Neutral V_S in trigonal Ge3SSeTe (P3m1) (24-atom host supercell, chemical potentials taken from the elemental phases) was studied in PBEsol, where its formation energy equals 2.39 eV.
Neutral V_Se (3-fold site) in laitakarite (Bi4Se3) (R-3m) (in-plane strain: +0.8% biaxial, plane: (0001), cell size: 28 atoms, μ_Bi at the Bi-rich limit) was studied in PBE+D3(BJ), where its formation energy equals 1.39 eV.
Neutral V_H in monoclinic HNaO (P2_1/m) (24-atom host supercell, chemical potentials taken from the elemental phases) was studied in r²SCAN (remark: doubtful: it includes the strain energy of another functional's geometry), where its formation energy equals 2.67 eV.
A neutral H interstitial in InGaSe2 (R3m) (28-atom cell, from the pure elements) was studied in PBE+D3 (remark: doubtful: it includes the strain energy of another functional's geometry), where its formation energy equals 1.43 eV.